Calculated properties

1. Ni4CoCu3O8 (No. 166), same cell size and shape as Pd4CoCu3O8: PBEsol electronic DOS in a window of about ±0.4 eV centered on the Fermi energy 1.103 states/eV per atom, spin polarisation of the electronic states near the Fermi level -12.18 %, highest spin moment of any atom 0.364 Bohr magnetons
2. ScTiHf2Pd12 (I4/mmm), -0.5% uniaxial strain along [100]: SOGGA electronic DOS in a window of about ±0.4 eV centered on the Fermi energy 0.193 states/eV per atom, total energy per atom referenced to zero strain 0.323 meV/atom, uniaxial stress (+ tensile, − compressive) -1.398 GPa
3. Ca4Al4P4CN3 (No. 107), same cell size and shape as Ca4Fe4P4CN3: PBEsol electronic DOS in a window of about ±0.4 eV centered on the Fermi energy 0.303 states/eV per atom
4. Sn3MoSe2Te6 (No. 156): LDA electronic DOS in a window of about ±0.4 eV centered on the Fermi energy 0.532 states/eV per atom
5. Sc2CrMnCSi2 (Cm), Cm order with 100% unlike pairs: r2SCAN (remark: doubtful) electronic DOS in a window of about ±0.4 eV centered on the Fermi energy 0.407 states/eV per atom, spin polarisation of the electronic states near the Fermi level -7.13 %, highest spin moment of any atom 2.193 Bohr magnetons
6. FeNi2B (No. 62), +1.5% biaxial strain in (001), no Poisson relaxation: TM electronic DOS in a window of about ±0.4 eV centered on the Fermi energy 0.708 states/eV per atom, spin polarisation of the electronic states near the Fermi level -45.30 %, highest spin moment of any atom 2.497 Bohr magnetons
7. HfV8Mo2W (P3m1): LDA electronic DOS in a window of about ±0.4 eV centered on the Fermi energy 0.838 states/eV per atom
8. Hf2WV2Se10 (No. 164): LDA electronic DOS in a window of about ±0.4 eV centered on the Fermi energy 0.501 states/eV per atom, spin polarisation of the electronic states near the Fermi level 10.11 %, highest spin moment of any atom 0.660 Bohr magnetons
9. YPtNi3Pd (No. 74): PBEsol electronic DOS in a window of about ±0.4 eV centered on the Fermi energy 1.031 states/eV per atom
10. CrCu5 (No. 8): HSE06 electronic DOS in a window of about ±0.4 eV centered on the Fermi energy 0.243 states/eV per atom, highest spin moment of any atom 3.815 Bohr magnetons
11. AgTaNbSb3 (No. 24): PBEsol electronic DOS in a window of about ±0.4 eV centered on the Fermi energy 0.528 states/eV per atom
12. CGe13Si2 (No. 156): TASK electronic DOS in a window of about ±0.4 eV centered on the Fermi energy 0.042 states/eV per atom
13. Mo2WPt6Cu3 (Cmmm), +1% biaxial strain in the (001) plane: HSE06 electronic DOS in a window of about ±0.4 eV centered on the Fermi energy 0.391 states/eV per atom
14. Fe2Co7Pt3 (No. 8): HSE12s electronic DOS in a window of about ±0.4 eV centered on the Fermi energy 0.277 states/eV per atom, spin polarisation of the electronic states near the Fermi level -28.10 %, highest spin moment of any atom 3.572 Bohr magnetons
15. CoPd4 (I4/mmm), spins up-up-down: r2SCAN electronic DOS in a window of about ±0.4 eV centered on the Fermi energy 1.210 states/eV per atom, spin polarisation of the electronic states near the Fermi level -18.40 %, highest spin moment of any atom 2.266 Bohr magnetons, energy referenced to the solution from a parallel initial spin alignment 168.3 meV per Co atom
16. In (I4/mmm): optB88-vdW electronic DOS in a window of about ±0.4 eV centered on the Fermi energy 0.426 states/eV per atom